crystal & symmetry & method & formation energy from the elements [eV per atom] \\
\hline
Ge$_{7}$Ni$_{4}$Ta$_{4}$ & I4/mmm & PBE & -0.26 \\